Computed values

crystal	space group	functional	result
Ti3Ge2N2	P63/mmc	r2SCAN	shear modulus G 110 GPa; E 275 GPa
titanium nitride Ti5N4	P-3m1	r2SCAN	calculated density 5.23 g/cm³; cohesive energy of the solid 6.52 eV per atom; DOS at the Fermi level 0.418 per eV per atom